First-principles data

| crystal | symmetry | system | method | remark | result |
|---|---|---|---|---|---|
| KSrBrI₂ | Cmcm | neutral I vacancy, 30-atom host supercell | vdW-DF2 | - | cell spin magnetic moment 0.967 μB; largest local spin magnetic moment μ_spin 0.051 μB |
| trirutile Ta₂VO₆ | - | substitutional P impurity at the O site (site 2 of 2), substitution level 1/24 | r²SCAN | not the ground state | cell spin magnetic moment 11 μB; largest local spin magnetic moment μ_spin 2.165 μB |
| CaBi₂ZrO₆ | R3 | substitutional Cd impurity at the Bi site (site 2 of 2), substitution level 1/8 | r2SCAN+D3(BJ) | - | cell spin magnetic moment 1 μB; largest local spin magnetic moment μ_spin 0.083 μB |
| PNO | I212121 | Si substituting for P, 1 in 12 | r²SCAN | - | cell spin magnetic moment 1 μB; largest local spin magnetic moment μ_spin 0.274 μB |
| SrAlNbO₅ | C2/c | neutral Al vacancy, 32-atom host supercell | r2SCAN+D3(BJ)-ATM | - | cell spin magnetic moment 3 μB; largest local spin magnetic moment μ_spin 0.738 μB |
| CsRb3Cd2Sn2 | Pm | neutral Sn vacancy (8-fold site), 32-atom cell | AM05 | doubtful | cell spin magnetic moment 0.461 μB; largest local spin magnetic moment μ_spin 0.021 μB |
| Rb2Ag4S3 | C2/m | Pb substituting for Ag (8-fold site), 12.5% Pb | PBEsol+D3 | doubtful | cell spin magnetic moment 0.000 μB; largest local spin magnetic moment μ_spin 0.000 μB |
| ScAlN2 | Pmc21 | neutral Al interstitial, 32-atom cell | r²SCAN | doubtful: the moment doesn't fit the electron count, so bands are partly filled on this k-mesh | cell spin magnetic moment 0.505 μB; largest local spin magnetic moment μ_spin 0.065 μB |
| MoInF₆ | R3̄ | substitutional W impurity at the Mo site, substitution level 1/4 | vdW-DF-C09 | - | cell spin magnetic moment 6 μB; largest local spin magnetic moment μ_spin 2.384 μB |
| CaGd₂O₄ | Fd3̄m | neutral Gd vacancy, 28-atom host supercell | r²SCAN | - | cell spin magnetic moment 46 μB; largest local spin magnetic moment μ_spin 6.905 μB |
| monocalcium aluminate | P2₁/m | substitutional P impurity at the O site (site 2 of 4), dopant: P, 3.12% | LDA | - | cell spin magnetic moment 1 μB; largest local spin magnetic moment μ_spin 0.708 μB |
| La2Cl5At | Pm | neutral Cl vacancy (site 5 of 5), 32-atom cell | HSE06 | - | cell spin magnetic moment 1 μB; largest local spin magnetic moment μ_spin 0.172 μB |
| InGa₅S₆ | P3m1 | substitutional Ge impurity at the In site, substitution level 1/4 | MS-B86bl | doubtful: the moment doesn't fit the electron count, so bands are partly filled on this k-mesh | cell spin magnetic moment 0.774 μB; largest local spin magnetic moment μ_spin 0.156 μB |
| MgZn₅O₆ | P2 | neutral Zn vacancy (site 2 of 3), 24-atom host supercell | PBEsol | doubtful: it relaxed to a cell whose proportions differ from the given one's by over 8% | cell spin magnetic moment 1.797 μB; largest local spin magnetic moment μ_spin 0.289 μB |
| Cd₂OS | P3m1 | substitutional N impurity at the O site, dopant: N, 11.1% | HSE12 | doubtful | cell spin magnetic moment 1 μB |
| Sr₂ScRuO₆ | C2/m | neutral Sr vacancy, 30-atom host supercell | TASK | not the ground state | cell spin magnetic moment 7 μB; largest local spin magnetic moment μ_spin 1.749 μB |
| HP-Bi2O3 | P31c | Pd substituting for Bi (5-fold site), 12.5% Pd | PBEsol | - | cell spin magnetic moment 1 μB; largest local spin magnetic moment μ_spin 0.436 μB |
| Ba4N2FBr | R-3m | O substituting for N, 1 in 8 | PBEsol | doubtful | cell spin magnetic moment 0.316 μB; largest local spin magnetic moment μ_spin 0.009 μB |
| Co2Ni2InSb | P-6m2 | neutral In-on-Co antisite, 36-atom cell | PBEsol | not the ground state; doubtful | cell spin magnetic moment 10.09 μB |
| lithia | Pnma | substitutional Re impurity at the Li site (3-fold site), dopant: Re, 12.5% | LDA | - | cell spin magnetic moment 0.086 μB; largest local spin magnetic moment μ_spin 0.048 μB |
| Ru₂RhCoAl₄ | R3m | substitutional Cu impurity at the Ru site (8-fold site), substitution level 1/8 | PBEsol | doubtful | cell spin magnetic moment 0.277 μB |
| KTl₂TaSe₄ | I4̄2m | substitutional Cd impurity at the Tl site, dopant: Cd, 25% | mBEEF | doubtful | cell spin magnetic moment 1 μB; largest local spin magnetic moment μ_spin 0.398 μB |
| L12 CrPt3 | Pm-3m | Zr substituting for Pt, 1 in 24 | PBEsol | doubtful | cell spin magnetic moment 22.9 μB |
| monoclinic ZrO2 | P21/c | Rh substituting for Zr, 1 in 8 | PBEsol | - | cell spin magnetic moment 1 μB; largest local spin magnetic moment μ_spin 0.501 μB |
| V4O9N | P1 | close pair | rVV10 | - | cell spin magnetic moment 2 μB; largest local spin magnetic moment μ_spin 1.136 μB |
| FrMnF₃ | Pm3̄m | neutral F vacancy, 30-atom host supercell | r²SCAN | - | cell spin magnetic moment 1 μB; largest local spin magnetic moment μ_spin 4.460 μB |
| BaCrSn₂F₈ | P1̄ | substitutional Cu impurity at the Sn site, substitution level 1/6 | r2SCAN+rVV10 | - | cell spin magnetic moment 11 μB; largest local spin magnetic moment μ_spin 3.131 μB |
| La2PbI2 | R-3m | neutral La vacancy, 35-atom cell | rVV10 | - | cell spin magnetic moment 1 μB; largest local spin magnetic moment μ_spin 0.096 μB |
| La3IrO7 | Cmcm | Ru substituting for Ir, 1 in 4 | HISS | - | cell spin magnetic moment 9 μB; largest local spin magnetic moment μ_spin 1.950 μB |
| Li4CuCl5 | R3m | Mg substituting for Li (site 3 of 4), 1 in 16 | PBEsol | doubtful: the moment doesn't fit the electron count, so bands are partly filled on this k-mesh | cell spin magnetic moment 0.556 μB; largest local spin magnetic moment μ_spin 0.043 μB |
| BeCd₄Se₅ | I4̄ | substitutional As impurity at the Se site (next to 4 Cd), substitution level 1/15 | PBEsol | doubtful: the moment doesn't fit the electron count, so bands are partly filled on this k-mesh | cell spin magnetic moment 0.776 μB; largest local spin magnetic moment μ_spin 0.172 μB |
| Ba4SbBiO | I4mm | Te substituting for Sb, 1 in 5 | AK13 | doubtful | cell spin magnetic moment 0.250 μB; largest local spin magnetic moment μ_spin 0.028 μB |